First-principles data

compound	space group	case	functional	result
Mn1 Sc1 Si1	P4/nmm	-	PBEsol+DMFT	largest lasting moment of a d shell in the paramagnet 2.189 μB; largest instantaneous moment of a d shell 2.762 μB
Ag2 Ba1 Mg6	P4/mmm	neutral magnesium antisite on the silver site (MgAg), 36-atom supercell, elemental reference states	r2SCAN meta-GGA	defect formation energy 0.54 eV